Computed values

## titanium aluminum nitride (TiAlN2) in I41/amd, iodine at an interstitial site (I(i)), kick-out configuration with I on the N site, in equilibrium with 1 bar HI and 1 bar H2, provided no compound precipitates
PBEsol on rescaled r2SCAN geometries results
remark: not checked against measurements; the small cell strains the interstitial, raising its energy
base-10 logarithm of the solid solubility of iodine at 100 °C in atoms per matrix atom: -189.6
base-10 logarithm of the solid solubility of iodine at 400 °C in atoms per matrix atom: -107.6
base-10 logarithm of the solid solubility of iodine at 800 °C in atoms per matrix atom: -69.4

## amorphous In-Ga oxide (In:Ga = 1:5), Ga atom (bonded to 4 O; 4.00 Å from the defect) at an O vacancy (charge +2; the missing O was bonded to 1 In and 2 Ga; nearest metals Ga at 2.1 Å, Ga at 2.3 Å, In at 2.4 Å, Ga at 3.1 Å and Ga at 3.2 Å)
DFT-r2SCAN results
remark: such values missed their lab check; a learned potential made the glass; includes a lasting rearrangement of the glass
⁷¹Ga NMR quadrupolar coupling parameter C_Q: -12.8 MHz
ηQ: 0.28

## hafnium zirconate in Pc, silicon replacing hafnium (SiHf), N↑ − N↓ equivalent to 0 μB at q = 0 and 1 μB at q = -1, higher-lying local minimum at q = -1
DFT-r2SCAN results
remark: it has rearranged away from the named sites; this method missed its lab check
(0/-1) charge transition level above the VBM: 4.43 eV
(0/-1) charge transition level below the CBM: 0.04 eV

## In-Ga-Zn oxide (amorphous, 2:3:1 metal atomic ratio), Ga atom (bonded to 4 O; 3.62 Å from the defect) at interstitial H (charge -1; as H on metal; nearest metals Ga at 1.7 Å, Zn at 1.7 Å, Ga at 2.5 Å, In at 3.5 Å and In at 3.6 Å)
HSE06 on r2SCAN geometries results
remark: such values missed their lab check; a learned potential made the glass; usually not the lowest form at this charge; includes a lasting rearrangement of the glass; the sign means little, as η is near 1
⁷¹Ga NMR quadrupolar coupling parameter C_Q: -24.4 MHz

## In-Ga-Zn oxide (amorphous, 1:3:6 metal atomic ratio), In atom (neighbours O at 2.10, 2.20, 2.25 and 2.27 Å; H at 1.78 Å; nearest metal Zn at 2.95 Å; 1.78 Å from the defect) at an O vacancy holding one H (charge -1; as H on metal; the missing O was bonded to 1 In, 1 Ga and 2 Zn; nearest metals Zn at 1.5 Å, Ga at 1.7 Å, Zn at 2.0 Å, In at 2.6 Å and Ga at 3.5 Å)
HSE06 ΔSCF on r2SCAN geometries results
remark: not checked against measurements; a learned potential made the glass; metals trap two of the electrons, and in HSE06 such forms are almost never as stable as charge +1; without the cell's charged background, about 0.2 eV higher per unit of positive charge
ΔEB(In 3d) with respect to the pristine-film In average: -0.18 eV

## m-zirconium(IV) oxide, nickel replacing zirconium (NiZr), charge -1, spin 1/2, about C1 symmetry, nucleus: O with 2 Zr at 2.01 to 2.09 Å and 1 Ni at 2.18 Å, 2.18 Å from the atom with the most spin
r2SCAN on HSE06 geometries results
oxygen-17 quadrupole coupling constant (QCC): -2.33 MHz
Voronoi spin population of the atom: 0.079 electrons

## amorphous SiO2 with a surface OH density of 4.1 nm⁻², band of the bend of OH bonded to Si (mixed with the Si-O stretch of OH bonded to Si; the 2nd highest in wavenumber of 3 such; one mode per cell) at the reacting site before the step O-H* + O-Hf(OH)3* → (O)2Hf(OH)2* + H2O (earlier: HfCl4 binds at O-H and loses Cl as HCl, then H2O replaces the grafted group's Cl with OH, releasing HCl (three times)), cell area 1.5 nm²
rev-vdW-DF2 results
remark: not checked against measurements; one small patch, and a learned potential made the glass
IR intensity per cell with the field normal to the surface: 2.9 km/mol

## Ru monomer on Cu(111) with a quarter of the first-layer atoms replaced by Cr
RPBE results
remark: the same calculation in r2SCAN+rVV10 missed its lab check on metal adatoms; the program warned about an electronic state; functionals disagree on its spin; the added element's arrangement is assumed
adatom adsorption energy, E_ads = E(slab+atom) − E(slab) − E(atom): -3.899 eV

## 3C-SiC(001)-2x1, H-covered except at the site, reaction SiH2Cl* + H* → SiH2* + HCl(g) (elimination from an adsorbed fragment; the group's Cl leaves with the other site's H, and its Si atom bonds to that site) at the two atoms of one dimer (Si-SiH2Cl and Si-H), 1.52 nm² surface cell
transition-state theory on r2SCAN+rVV10 results
remark: not checked against measurements; a higher saddle may lie on the way; other bonds change too
log10 of the rate constant in s⁻¹ at 1100 °C: 4.2
log10 of the rate constant in s⁻¹ at 1350 °C: 5.8
log10 of the rate constant in s⁻¹ at 1600 °C: 6.9

## tetragonal SrTiO3 in I4/mcm, Os on Ti's site, charge +2, spin 1, about C1 symmetry, nucleus: O with 1 Os at 1.93 Å, 1 Ti at 2.06 Å and 2 Sr at 2.74 to 2.77 Å, 1.93 Å from the atom with the most spin
r2SCAN on HSE06 geometries results
remark: some of the distortion may be the host's own; in a test radical the isotropic part was over 25% off the all-electron value
¹⁷O Fermi contact term: -8.88 MHz
A_dip(¹⁷O) (A∥ = A_iso + 2A_dip): 6.00 MHz

## amorphous In-Ga-Zn oxide (In:Ga:Zn = 10:1:1), hydroxyl's O at an O vacancy holding two H (charge +2)
LAK ΔSCF on r2SCAN geometries results
remark: a learned potential made the glass; some sites include a lasting rearrangement of the glass
1-sigma scatter of the oxygen 1s core-electron binding energy shift (ΔCEBE) across 7 sites: 0.28 eV

## F/Si(100)-(2×1) (two F per dimer, one on each atom), one impact of a neutral 5 eV Cl atom, polar angle 0°, aim 0.1 Å from highest Si, trajectory clearing F at 1.5 Å above the top by 0.59 Å and Si at the top by 0.10 Å, T_slab = 0 K
r2SCAN+rVV10 on r2SCAN geometries results
remark: not checked against measurements; one trajectory, not a mean
post-impact energy change, relaxed slab holding the Cl plus departed species at rest, referenced to the pristine slab plus free projectile: -2.21 eV